Relaxed structures from a DFT study of interstitial O near the interface of Al2O3 on GaN(0001)

They can include metastable forms and reference structures, such as a clean host or a free molecule. Learned potentials proposed many of the starting structures, and made any amorphous part.

A periodic cell (Al104Ga150H8N150O159, charge -1, net moment 1 μB), relaxed in HSE06:
571
Lattice="11.037 11.47 0 -11.92 11.47 0 -0.3313 -0.3754 23.6772" pbc="T T T"
N -3.622 5.498 0.045
N 0.797 10.091 0.037
N 0.344 21.553 0.043
N 2.524 3.998 0.088
N -0.527 4.785 0.107
N -3.182 13.926 0.124
N 8.295 13.925 0.121
N 2.083 15.478 0.072
N -0.968 16.251 0.131
N -4.061 16.964 0.051
N 0.33 1.684 0.2
N 4.744 6.263 0.159
N -4.516 8.556 0.153
N 6.955 8.552 0.159
N -7.577 9.363 0.186
N 3.898 9.365 0.175
N -5.385 11.642 0.235
N 6.093 11.643 0.241
N -0.106 13.16 0.197
N 4.304 17.737 0.18
N 1.682 7.061 0.25
N -1.433 7.833 0.285
N -2.324 10.892 0.277
N 9.145 10.884 0.295
N 1.237 18.534 0.262
N -1.884 19.299 0.307
Ga -8.939 10.624 0.739
Ga 2.544 10.628 0.739
Ga -6.768 12.95 0.673
Ga 4.713 12.955 0.674
Ga -9.768 13.659 0.707
Ga 1.717 13.668 0.698
Ga -4.571 15.207 0.678
Ga 6.91 15.208 0.674
Ga -7.613 15.942 0.75
Ga -1.007 3.014 0.766
Ga 1.216 5.241 0.793
Ga -1.901 6.003 0.79
Ga -4.923 6.751 0.772
Ga 3.48 7.574 0.808
Ga 0.342 8.359 0.826
Ga -5.814 9.826 0.823
Ga 5.658 9.828 0.823
Ga -0.511 11.337 0.793
Ga -3.622 12.197 0.85
Ga -1.445 14.477 0.775
Ga 3.866 15.939 0.752
Ga 0.783 16.712 0.8
Ga -2.347 17.469 0.809
Ga -5.373 18.218 0.77
Ga 3.036 19.045 0.821
Ga -0.107 19.826 0.84
Ga -0.963 22.805 0.801
Ga -2.791 9.084 0.875
Ga 8.674 9.081 0.894
Ga 7.853 12.202 0.859
N 2.107 2.204 2.678
N -0.98 2.977 2.723
N 4.302 4.494 2.714
N 1.223 5.266 2.739
N -1.867 6.017 2.746
N -4.95 6.791 2.733
N 6.524 6.79 2.734
N -8.944 10.625 2.708
N 2.54 10.626 2.707
N -0.525 11.378 2.737
N 10.948 11.377 2.746
N -6.741 12.916 2.665
N 4.741 12.916 2.668
N 1.67 13.678 2.672
N -1.42 14.446 2.725
N -4.531 15.202 2.678
N 6.952 15.202 2.679
N 3.863 15.964 2.716
N 0.785 16.737 2.744
N 3.435 7.566 2.751
N 0.353 8.334 2.764
N -2.756 9.094 2.8
N 8.716 9.094 2.818
N -5.834 9.858 2.761
N 5.643 9.858 2.763
N -3.635 12.164 2.776
N 7.843 12.165 2.787
N -2.312 17.487 2.759
N 2.992 19.037 2.759
N -0.093 19.804 2.775
Ga -8.494 12.409 3.344
Ga 2.989 12.41 3.341
Ga -6.287 14.689 3.333
Ga 5.197 14.69 3.334
Ga 0.348 1.702 3.363
Ga 2.543 3.98 3.36
Ga -0.54 4.753 3.386
Ga -3.638 5.502 3.358
Ga 4.757 6.276 3.359
Ga 1.671 7.046 3.389
Ga -1.421 7.804 3.383
Ga -4.522 8.572 3.398
Ga 6.948 8.571 3.409
Ga -7.614 9.362 3.37
Ga 3.865 9.359 3.372
Ga 0.796 10.114 3.396
Ga -2.3 10.886 3.39
Ga 9.174 10.888 3.406
Ga -5.417 11.659 3.363
Ga 6.062 11.658 3.371
Ga -0.088 13.171 3.355
Ga -3.198 13.958 3.365
Ga 8.283 13.959 3.376
Ga 2.106 15.451 3.361
Ga -0.979 16.224 3.386
Ga -4.086 16.972 3.361
Ga 4.32 17.747 3.357
Ga 1.229 18.518 3.395
Ga -1.867 19.276 3.394
Ga 0.349 21.587 3.405
N 0.343 1.697 5.323
N 2.535 3.987 5.32
N -0.538 4.751 5.341
N -3.63 5.519 5.311
N 4.754 6.291 5.315
N 1.663 7.044 5.338
N -1.417 7.809 5.334
N -4.512 8.592 5.34
N -7.617 9.363 5.321
N 3.865 9.358 5.325
N 0.785 10.109 5.34
N -2.294 10.884 5.336
N -5.406 11.658 5.312
N 6.073 11.654 5.323
N -8.503 12.412 5.304
N 2.983 12.41 5.303
N -0.094 13.169 5.313
N -3.184 13.947 5.319
N 8.296 13.943 5.335
N -6.284 14.699 5.295
N 5.201 14.698 5.297
N 2.099 15.46 5.32
N -0.978 16.226 5.338
N -4.076 16.991 5.314
N 4.317 17.766 5.311
N 1.221 18.518 5.342
N -1.861 19.282 5.344
N 0.338 21.582 5.35
N 6.96 8.591 5.354
N 9.18 10.886 5.355
Ga 4.306 4.502 5.933
Ga -4.947 6.8 5.947
Ga -5.845 9.872 5.95
Ga -3.631 12.157 5.948
Ga -6.74 12.922 5.947
Ga -4.52 15.211 5.949
Ga 3.875 15.976 5.927
Ga -0.092 -0.077 6.001
Ga 2.098 2.208 5.982
Ga -0.972 2.967 5.988
Ga -4.074 3.743 5.957
Ga 1.221 5.264 5.991
Ga -1.869 6.027 5.968
Ga 6.524 6.797 5.955
Ga -8.047 7.573 5.951
Ga 3.428 7.569 5.955
Ga 0.343 8.323 5.983
Ga -2.733 9.094 5.966
Ga 8.74 9.096 5.978
Ga 5.629 9.875 5.968
Ga -8.938 10.636 5.976
Ga 2.544 10.632 5.973
Ga -0.529 11.39 5.982
Ga 7.841 12.155 5.974
Ga 4.744 12.922 5.952
Ga 1.663 13.677 5.97
Ga -1.415 14.439 5.969
Ga 0.782 16.736 5.986
Ga -2.313 17.497 5.964
Ga -0.099 19.796 5.989
N 2.088 2.213 7.945
N -0.961 2.957 7.95
N -4.067 3.748 7.908
N 4.302 4.513 7.879
N -1.872 6.025 7.917
N -4.935 6.822 7.889
N 6.535 6.817 7.9
N -8.052 7.584 7.9
N 3.424 7.577 7.903
N 0.345 8.32 7.934
N -2.713 9.097 7.913
N 8.76 9.097 7.928
N -5.847 9.885 7.893
N 5.626 9.89 7.918
N -8.951 10.642 7.924
N 2.535 10.634 7.922
N -0.514 11.384 7.934
N 7.841 12.144 7.93
N -3.623 12.15 7.895
N -6.753 12.925 7.893
N 4.733 12.929 7.9
N 1.658 13.681 7.929
N -1.406 14.435 7.925
N -4.514 15.214 7.897
N 3.876 15.993 7.872
N -2.317 17.497 7.913
N -0.096 19.789 7.942
N -0.079 -0.086 7.958
N 1.212 5.269 7.959
N 0.776 16.739 7.955
Ga -2.743 2.461 8.547
Ga -6.705 6.315 8.49
Ga 4.761 6.3 8.496
Ga -4.498 8.624 8.51
Ga 6.972 8.621 8.518
Ga -7.616 9.379 8.533
Ga 3.858 9.363 8.55
Ga -5.403 11.677 8.529
Ga -3.185 13.931 8.531
Ga -6.292 14.707 8.505
Ga 5.191 14.712 8.512
Ga 2.133 15.462 8.537
Ga 0.347 1.677 8.649
Ga 2.556 3.992 8.567
Ga -0.573 4.756 8.592
Ga -3.637 5.539 8.563
Ga 1.671 7.063 8.581
Ga -1.414 7.794 8.583
Ga -10.691 10.091 8.616
Ga 0.789 10.09 8.605
Ga -2.284 10.888 8.559
Ga 9.189 10.885 8.585
Ga 6.058 11.681 8.58
Ga -8.507 12.415 8.591
Ga 2.982 12.407 8.579
Ga -0.097 13.154 8.604
Ga -1.016 16.227 8.572
Ga -4.08 16.999 8.556
Ga 1.237 18.534 8.575
Ga -1.857 19.263 8.582
N -6.687 6.346 10.411
N 4.779 6.314 10.42
N -4.482 8.684 10.438
N 6.984 8.67 10.449
N -6.295 14.722 10.432
N 5.186 14.735 10.441
N -2.742 2.464 10.482
N 2.578 4.002 10.532
N -3.669 5.547 10.522
N -1.411 7.763 10.532
N -7.624 9.404 10.47
N 3.848 9.37 10.492
N -2.255 10.903 10.5
N 9.211 10.89 10.533
N -5.412 11.725 10.462
N 6.018 11.732 10.542
N -8.533 12.422 10.548
N 2.955 12.406 10.533
N -3.178 13.94 10.465
N 2.168 15.466 10.496
N -1.04 16.229 10.543
N -4.104 17.001 10.517
N -1.852 19.228 10.532
N -0.603 4.753 10.56
N 1.694 7.051 10.552
N -10.678 10.025 10.578
N 0.802 10.038 10.564
N -0.102 13.136 10.586
N 1.265 18.51 10.558
N 0.345 1.642 10.653
Ga -4.086 3.734 11.05
Ga -5.838 9.943 11.046
Ga 0.785 16.697 11.002
Ga 4.37 4.551 11.078
Ga 1.21 5.26 11.065
Ga -4.957 6.897 11.092
Ga 6.513 6.867 11.061
Ga -7.979 7.616 11.076
Ga 3.482 7.578 11.104
Ga -2.695 9.129 11.084
Ga 8.77 9.109 11.091
Ga 5.623 9.917 11.076
Ga -6.753 12.97 11.133
Ga -1.447 14.418 11.134
Ga -4.534 15.188 11.058
Ga 3.943 16.055 11.071
Ga 2.113 2.244 11.249
Ga -1.007 2.943 11.158
Ga -8.945 10.632 11.214
Ga 2.536 10.621 11.206
Ga -3.631 12.154 11.154
Ga 7.832 12.152 11.175
Ga 4.671 13.025 11.204
Ga 1.673 13.699 11.162
Ga -0.103 19.711 11.247
Ga -1.943 6.031 11.284
Ga 0.335 8.255 11.257
Ga -11.991 11.269 11.309
Ga -0.505 11.311 11.253
Ga -2.384 17.496 11.27
H -3.584 12.114 12.694
H 7.872 12.107 12.713
O 6.598 7.35 12.827
O -4.861 7.466 12.842
O 0.654 16.483 12.83
O 1.019 5.19 12.883
O 3.885 7.432 12.9
O -7.558 7.583 12.869
O -2.363 9.031 12.912
O 5.327 9.919 12.894
O -6.128 10.087 12.853
O -7.002 13.21 12.946
O -4.605 14.812 12.874
O 6.864 14.845 12.873
O -7.167 16.142 12.931
O 4.373 16.33 12.903
O -2.847 20.41 12.913
O 4.229 13.566 12.966
O 1.394 13.892 12.997
O 1.835 2.583 13.091
O -1.102 3.034 13.082
O -2.46 6.147 13.122
O 0.227 7.967 13.148
O -0.22 10.849 13.054
O -8.935 10.87 13.093
O 2.592 10.867 13.084
O -1.515 14.488 13.07
O -2.871 17.592 13.132
O -0.219 19.302 13.141
O -0.688 22.149 13.097
Al -3.286 7.736 13.676
Al -3.774 19.124 13.663
Al 0.46 3.723 13.813
Al 5.297 8.3 13.816
Al -6.16 8.491 13.807
Al -6.33 14.67 13.754
Al 5.18 14.86 13.758
Al 0.109 15.02 13.775
Al -2.765 2.903 13.892
Al 4.04 5.986 13.934
Al -7.289 11.055 13.889
Al -3.186 14.38 13.88
Al 3.636 17.621 13.892
Al 0.413 17.842 13.924
Al -0.828 9.354 14.004
Al 4.166 10.783 13.962
Al 0.81 6.528 14.126
Al -1.351 20.645 14.068
Al -10.347 11.081 14.331
Al 1.159 11.302 14.287
Al 2.537 13.908 14.39
Al -9.204 13.892 14.643
O 8.21 12.79 14.734
O 2.023 17.694 14.707
O -0.338 5.172 14.831
O 2.491 6.021 14.79
O 6.961 8.593 14.846
O -3.258 12.821 14.763
Al -2.196 5.741 14.922
O -4.509 8.687 14.862
O -7.212 9.533 14.937
O -0.705 16.742 14.852
Al -2.553 17.205 14.912
O 5.128 6.801 15.038
O 4.231 9.339 15.001
O 5.077 11.912 14.959
O -7.809 14.964 15.028
O 3.727 15.146 14.991
O -6.401 6.952 15.068
O -2.012 7.604 15.097
O -6.372 11.976 15.077
O -0.034 12.397 15.13
O -2.292 19.088 15.098
O 0.406 0.735 15.18
O -2.535 4.013 15.197
O 0.727 9.832 15.199
O 9.42 10.214 15.189
O -1.989 10.302 15.208
O -8.893 12.226 15.238
O 2.607 12.285 15.193
O 6.216 14.429 15.218
O -5.26 14.453 15.238
O -2.942 15.501 15.173
O 0.244 21.023 15.232
O 1.029 14.666 15.295
O 1.234 3.145 15.435
Al 9.683 11.93 15.353
Al -1.75 12.039 15.384
Al 6.566 12.622 15.559
Al -4.873 12.659 15.626
O -4.009 5.916 15.713
O 0.588 7.407 15.726
O -4.354 17.421 15.7
Al 7.942 9.627 15.922
Al -3.458 9.654 15.939
Al 6.498 7.305 16.132
Al -4.958 7.368 16.124
Al -4.039 4.199 16.324
Al -4.445 15.7 16.288
Al 2.066 18.018 16.443
Al 2.37 6.419 16.507
O 7.242 11.083 16.527
Al -7.412 12.325 16.53
Al 4.042 12.307 16.471
Al -0.245 4.858 16.587
Al -7.361 9.216 16.619
O -4.175 11.11 16.57
Al 0.251 13.557 16.598
Al -0.521 16.668 16.644
Al 0.56 1.87 16.667
Al 0.929 8.954 16.713
Al 4.037 9.11 16.702
Al -7.55 15.406 16.748
Al 3.883 15.445 16.727
O -8.802 8.246 16.809
O -1.552 13.032 16.829
O 0.348 18.186 16.779
O -1.198 1.314 16.867
O -1.739 5.791 16.934
Al 0.51 20.369 16.867
Al -1.881 7.576 17.012
O 2.605 8.123 16.962
O -2.135 17.327 16.991
Al -2.342 19.095 17.01
O -3.512 8.301 17.103
O 7.945 8.284 17.086
O -5.741 12.922 17.245
O 5.692 12.878 17.168
O 0.86 5.982 17.256
O -8.101 13.823 17.331
O 3.384 13.846 17.273
O 3.31 5.203 17.442
O 5.33 8.027 17.359
O -6.131 8.102 17.354
O -0.746 8.884 17.415
O 3.964 10.742 17.437
O -5.972 15.971 17.388
O 5.458 15.957 17.393
O 2.758 16.708 17.394
O -1.195 20.36 17.447
O -7.477 10.771 17.487
O -0.277 15.158 17.487
O -0.18 3.403 17.559
O -2.978 3.787 17.788
O -3.39 15.317 17.77
Al -1.891 2.429 18.037
Al -2.403 13.924 18.039
Al -4.763 11.815 18.088
Al 6.702 11.826 18.053
O -10.443 12.799 18.114
O 1.089 12.918 18.11
O 1.518 9.837 18.418
O -9.955 9.774 18.458
Al -2.412 5.327 18.706
Al -2.848 16.843 18.712
O -3.415 12.643 18.77
O 8.036 12.637 18.765
O -1.788 7.126 18.976
Al -8.602 13.786 19.023
Al 2.847 13.79 18.952
O -2.246 18.693 19.046
Al -6.409 7.69 19.053
Al 5.056 7.671 19.075
Al -1.151 9.374 19.064
Al 1.116 11.447 19.137
Al -1.668 20.749 19.131
O 5.896 10.793 19.234
Al -10.403 11.385 19.185
Al -6.027 16.11 19.211
Al 5.441 16.098 19.209
O 2.11 3.652 19.337
Al 4.083 10.654 19.342
O -5.548 10.771 19.263
O -0.616 11.081 19.265
O -1.088 22.452 19.345
Al 0.287 3.411 19.423
Al 2.914 5.311 19.354
O -6.838 6.018 19.402
O 3.745 8.826 19.43
O -2.756 10.122 19.391
O 8.664 10.104 19.382
Al -7.373 10.642 19.372
Al -0.11 14.968 19.356
O 1.718 15.161 19.385
Al 2.483 16.809 19.374
O 1.201 18.11 19.44
O -0.79 4.894 19.523
O 4.651 6.008 19.467
O 1.685 6.647 19.532
O -7.736 8.809 19.46
O -1.357 13.714 19.472
O -1.21 16.441 19.462
O -0.935 2.139 19.559
Al 1.921 8.46 19.6
O -8.533 12.05 19.608
O 2.947 12.07 19.577
O -3.952 5.182 19.716
Al 9.394 11.934 19.693
Al -2.035 12.002 19.695
O -7.103 14.739 19.696
O 4.362 14.734 19.685
O -4.379 16.666 19.72
Al 1.49 19.909 19.663
Al -0.198 6.639 19.795
O -4.986 8.085 19.946
Al -4.332 9.659 19.859
Al 7.088 9.692 19.88
Al -0.661 18.141 19.857
O 6.479 8.099 19.952
O 0.082 8.5 20.05
O -0.346 19.96 20.118
O -10.335 11.153 21.135
O 1.129 11.194 21.119
O 0.538 3.583 21.335
O 3.048 5.098 21.302
O -7.496 10.617 21.337
O 3.968 10.633 21.32
O 0.094 15.1 21.307
O 2.599 16.627 21.308
O 2.021 8.669 21.443
O -2.581 12.114 21.421
O 8.848 12.079 21.429
O -5.188 13.555 21.365
O 6.28 13.557 21.367
O -9.446 8.627 21.483
O -8.522 13.738 21.541
O -6.109 16.236 21.549
O 5.353 16.243 21.539
O -2.53 3.847 21.599
Al -3.882 5.123 21.648
O -0.688 6.321 21.556
O -4.218 9.745 21.631
O 2.957 13.749 21.558
Al -6.679 14.412 21.57
Al 4.788 14.408 21.556
O -2.96 15.321 21.597
O -1.156 17.779 21.585
O -3.454 6.915 21.73
O 7.214 9.756 21.651
Al -8.765 11.908 21.668
Al 2.706 11.924 21.669
Al -4.32 16.597 21.661
O -3.917 18.387 21.742
O -6.644 7.636 21.758
O 4.813 7.643 21.752
O -1.432 9.268 21.764
Al 0.476 9.599 21.754
Al 1.795 15.118 21.847
O -1.915 20.721 21.766
Al 0.022 21.045 21.769
Al 2.233 3.625 21.877
Al -0.876 4.517 21.878
Al -4.843 8.063 21.89
Al 6.613 8.065 21.896
Al -3.576 13.605 21.918
Al 7.897 13.595 21.906
Al -1.314 15.979 21.923
Al 4.47 5.889 21.962
Al -7.818 8.994 22.002
Al 3.644 9.008 21.987
Al 4.035 17.366 21.997
Al -1.841 7.526 22.132
Al -2.702 10.476 22.132
Al 8.743 10.463 22.154
Al -2.311 18.991 22.16
H -0.022 1.291 22.858
H 1.341 6.712 22.909
H -5.682 11.237 22.893
H 5.799 11.239 22.9
H -0.46 12.766 22.855
H 0.904 18.189 22.922
N -8.835 11.979 23.652
N 2.646 11.983 23.653
N -6.667 14.333 23.658
N 4.813 14.337 23.661
